Computed values

1. InNaCs2Cl4 (P2/m, No. 10): DFT (r2SCAN) average Cl-site bond length (6 nearest neighbors) 3.269 Å